* TiIr in Pm-3m: r²SCAN+rVV10 ρ<sub>calc</sub> 13.42 g/cm3, energy above the convex hull of competing phases 114 meV per atom, atomization energy per atom 7.09 eV atom⁻¹, electronic density of states at the Fermi level N(E<sub>F</sub>) 0.96 per eV per atom
* HeSr<sub>3</sub>Al<sub>2</sub>O<sub>6</sub> in I4/mmm: DFT (r2SCAN) ρ<sub>calc</sub> 4.81 g/cm3, energy above the convex hull of competing phases 98 meV per atom, atomization energy per atom 5.31 eV atom⁻¹
* Cu2SnBr6 in R-3: r²SCAN+rVV10 ρ<sub>calc</sub> 5.01 g/cm3, energy above the convex hull of competing phases 13 meV per atom, atomization energy per atom 2.86 eV atom⁻¹
* LaRhCu in Pnma: DFT (r2SCAN) ρ<sub>calc</sub> 8.65 g/cm3, energy above the convex hull of competing phases 85 meV per atom, atomization energy per atom 4.90 eV atom⁻¹, electronic density of states at the Fermi level N(E<sub>F</sub>) 0.38 per eV per atom
* Rb<sub>2</sub>AgAsS<sub>4</sub> in P-1: DFT (r2SCAN) ρ<sub>calc</sub> 3.50 g/cm3, energy above the convex hull of competing phases -3 meV per atom, atomization energy per atom 3.15 eV atom⁻¹
* AgZn4 in Immm: DFT (r2SCAN) ρ<sub>calc</sub> 8.28 g/cm3, energy above the convex hull of competing phases 39 meV per atom, atomization energy per atom 1.75 eV atom⁻¹, electronic density of states at the Fermi level N(E<sub>F</sub>) 0.25 per eV per atom
* MnFe<sub>4</sub>In in P-1: DFT (r2SCAN) ρ<sub>calc</sub> 7.90 g/cm3, energy above the convex hull of competing phases 100 meV per atom, atomization energy per atom 3.96 eV atom⁻¹, electronic density of states at the Fermi level N(E<sub>F</sub>) 0.49 per eV per atom
* La3Pd4 in R-3: DFT-PBEsol ρ<sub>calc</sub> 8.88 g/cm3, energy above the convex hull of competing phases 7 meV per atom, electronic density of states at the Fermi level N(E<sub>F</sub>) 0.61 per eV per atom
* Cu9Co3B8O24 in P1: r²SCAN+U ρ<sub>calc</sub> 4.59 g/cm3, energy above the convex hull of competing phases 53 meV per atom
* TmIrO<sub>4</sub> in P2<sub>1</sub>/c: DFT (r2SCAN) ρ<sub>calc</sub> 10.00 g/cm3, energy above the convex hull of competing phases 13 meV per atom
* Sc<sub>4</sub>C<sub>5</sub> in P2/m: r²SCAN+rVV10 ρ<sub>calc</sub> 3.48 g/cm3, atomization energy per atom 6.72 eV atom⁻¹, electronic density of states at the Fermi level N(E<sub>F</sub>) 0.224 per eV per atom
* Y<sub>2</sub>Co<sub>15</sub>Ga<sub>2</sub> in R-3m: DFT (r2SCAN) ρ<sub>calc</sub> 8.15 g/cm3, energy above the convex hull of competing phases 71 meV per atom, atomization energy per atom 4.55 eV atom⁻¹, electronic density of states at the Fermi level N(E<sub>F</sub>) 0.67 per eV per atom
* Ir<sub>2</sub>GaB<sub>2</sub> in I4/mmm: DFT (r2SCAN) ρ<sub>calc</sub> 13.83 g/cm3, atomization energy per atom 6.21 eV atom⁻¹, electronic density of states at the Fermi level N(E<sub>F</sub>) 0.344 per eV per atom
* Bi2ZrO5 in Pnma: DFT (r2SCAN) ρ<sub>calc</sub> 9.16 g/cm3, energy above the convex hull of competing phases 53 meV per atom, atomization energy per atom 5.21 eV atom⁻¹
* Sr<sub>23</sub>MgNi<sub>24</sub>O<sub>72</sub> in P1, no spin: r²SCAN+U ρ<sub>calc</sub> 5.30 g/cm3
* Mg3WN4 in Pmn21: DFT (r2SCAN) ρ<sub>calc</sub> 5.07 g/cm3, energy above the convex hull of competing phases -149 meV per atom, atomization energy per atom 5.11 eV atom⁻¹